- magnesium chromium tin selenide MgCr2SnSe6 (#146): r²SCAN and HSE06 static relative permittivity 17.1
- P1 S4 Y1 (#142): DFT-r2SCAN Froehlich coupling parameter of the electron polaron 2.79, electron polaron stabilization energy 88 meV, Fröhlich α (holes) 2.12, hole-polaron binding energy Eb 66 meV, polaron-renormalized hole effective mass 1.7 m₀, average LO phonon energy 30 meV